Calculated properties

Q: What does r2SCAN+rVV10 give for Pca2₁ HfO<sub>2</sub> with In on 6.25% and Nb on 6.25% of the cation sites (fully relaxed, one Hf<sub>28</sub>In<sub>2</sub>Nb<sub>2</sub>O<sub>64</sub> SQS, uniform switching through the tetragonal P4_2/nmc structure) (remark: not checked against measurements; the tetragonal structure is distorted)?
A: The transition-state energy for polarization switching, relative to the initial polar state is 76.2 meV per formula unit, the energy of the polarization-reversed state with respect to the starting state, for a fixed dopant arrangement is -1.2 meV per formula unit and the switched charge density along c divided by two (P<sub>s</sub>) is 54.1 μC cm⁻².

Q: What does DFT (PBEsol) give for wurtzite AlN ((0001) film at -1% biaxial strain, lowest unconstrained path found for polarization reversal in 48 formula units) (remark: not checked against measurements)?
A: The transition-state energy for polarization switching, relative to the initial polar state is 99.2 meV per formula unit.

Task: estimate the r2SCAN+rVV10 result for polar orthorhombic Hf<sub>0.5</sub>Zr<sub>0.5</sub>O<sub>2</sub> whose cation sites are 3.12% Y and 3.12% Ga, with 1.56% of the O sites vacant to compensate (fully relaxed, one Hf<sub>15</sub>Zr<sub>15</sub>YGaO<sub>63</sub> SQS, uniform switching through the tetragonal P4_2/nmc structure) (remark: not checked against measurements).
Answer: transition-state energy for polarization switching, relative to the initial polar state 41.2 meV per formula unit, energy of the polarization-reversed state with respect to the starting state, for a fixed dopant arrangement 23.1 meV per formula unit and switched charge density along c divided by two (P<sub>s</sub>) 47.7 μC cm⁻²

Task: estimate the r2SCAN+rVV10 result for polar orthorhombic (Pca21) ZrO2 with Sn on 18.8% of the cation sites (stress-free, one quasi-random Zr26Sn6O64 cell, uniform polarization reversal with oxygen crossing the cation planes, through Pbcm) (remark: not checked against measurements).
Answer: transition-state energy for polarization switching, relative to the initial polar state 131.5 meV per formula unit, energy of the polarization-reversed state with respect to the starting state, for a fixed dopant arrangement 1.5 meV per formula unit and switched charge density along c divided by two (P<sub>s</sub>) 75.0 μC cm⁻²

Task: estimate the DFT (r2SCAN) result for wurtzite Al<sub>0.67</sub>Sc<sub>0.33</sub>N co-doped with Ca on 2.08% of cation sites and O on 2.08% of anion sites (zero stress, single Al<sub>31</sub>Sc<sub>16</sub>CaN<sub>47</sub>O SQS, homogeneous polarization switching via the nonpolar h-BN-like phase) (remark: not checked against measurements).
Answer: transition-state energy for polarization switching, relative to the initial polar state 93.9 meV per formula unit, energy of the polarization-reversed state with respect to the starting state, for a fixed dopant arrangement 6.4 meV per formula unit and switched charge density along c divided by two (P<sub>s</sub>) 108.0 μC cm⁻²

Q: What does r2SCAN+rVV10 give for polar orthorhombic (Pca21) ZrO2 ((001) film at -1% biaxial strain, uniform polarization reversal with oxygen crossing the cation planes, through Pbcm) (remark: not checked against measurements)?
A: The transition-state energy for polarization switching, relative to the initial polar state is 128.7 meV per formula unit and the switched charge density along c divided by two (P<sub>s</sub>) is 65.4 μC cm⁻².

Task: estimate the DFT (r2SCAN) result for polar Pca2₁ Hf<sub>0.5</sub>Zr<sub>0.5</sub>O<sub>2</sub> containing Gd on 6.25% of cation sites together with compensating O-site vacancies on 1.56% of O sites ((111) film, +1% biaxial strain, Hf<sub>15</sub>Zr<sub>15</sub>Gd<sub>2</sub>O<sub>63</sub> SQS cell, homogeneous polarization switching via the tetragonal phase) (remark: not checked against measurements; the tetragonal structure is distorted).
Answer: transition-state energy for polarization switching, relative to the initial polar state 52.7 meV per formula unit, energy of the polarization-reversed state with respect to the starting state, for a fixed dopant arrangement 18.1 meV per formula unit and switched charge density along c divided by two (P<sub>s</sub>) 44.5 μC cm⁻²

Q: What does DFT (LDA) give for polar Pca2₁ ZrO<sub>2</sub> containing Ba on 3.12% of cation sites together with compensating O-site vacancies on 1.56% of O sites (ε = -3% (biaxial), (001) film, Zr<sub>31</sub>BaO<sub>63</sub> SQS supercell, uniform P reversal, spacer and polar layers trading places) (remark: not checked against measurements)?
A: The transition-state energy for polarization switching, relative to the initial polar state is 61.3 meV per formula unit, the energy of the polarization-reversed state with respect to the starting state, for a fixed dopant arrangement is 41.0 meV per formula unit and the switched charge density along c divided by two (P<sub>s</sub>) is 59.5 μC cm⁻².

Task: estimate the DFT (r2SCAN) result for yttrium-doped wurtzite Al<sub>0.67</sub>Sc<sub>0.33</sub>N (8.33% of cation sites) ((0001) film, ε<sub>xx</sub> = ε<sub>yy</sub> = +3%, single SQS cell (Al<sub>28</sub>Sc<sub>16</sub>Y<sub>4</sub>N<sub>48</sub>), lowest unconstrained switching pathway found, 48 f.u. switched) (remark: not checked against measurements).
Answer: transition-state energy for polarization switching, relative to the initial polar state 33.5 meV per formula unit

Q: What does HSE06 on r2SCAN+rVV10 geometries give for lutetium-doped wurtzite GaN (16.7% of cation sites) ((0001) film, ε<sub>xx</sub> = ε<sub>yy</sub> = -1%, single SQS cell (Ga<sub>40</sub>Lu<sub>8</sub>N<sub>48</sub>), lowest unconstrained switching pathway found, 48 f.u. switched) (remark: not checked against measurements)?
A: The transition-state energy for polarization switching, relative to the initial polar state is 94.2 meV per formula unit.

Q: What does DFT (LDA) give for Pca2₁ Hf<sub>0.5</sub>Zr<sub>0.5</sub>O<sub>2</sub> with Gd on 6.25% and Ta on 6.25% of the cation sites (fully relaxed, one Hf<sub>14</sub>Zr<sub>14</sub>Gd<sub>2</sub>Ta<sub>2</sub>O<sub>64</sub> SQS, uniform switching through the tetragonal P4_2/nmc structure) (remark: not checked against measurements; probably an upper bound)?
A: The transition-state energy for polarization switching, relative to the initial polar state is 43.1 meV per formula unit.

Q: What does DFT (PBEsol) give for Ge-substituted Pca2₁ ZrO<sub>2</sub>, 6.25% of cation sites ((001) film, +1% biaxial strain, Zr<sub>30</sub>Ge<sub>2</sub>O<sub>64</sub> SQS cell, homogeneous polarization switching via the tetragonal phase) (remark: not checked against measurements; the tetragonal structure is distorted)?
A: The transition-state energy for polarization switching, relative to the initial polar state is 20.9 meV per formula unit, the energy of the polarization-reversed state with respect to the starting state, for a fixed dopant arrangement is 9.2 meV per formula unit and the switched charge density along c divided by two (P<sub>s</sub>) is 40.9 μC cm⁻².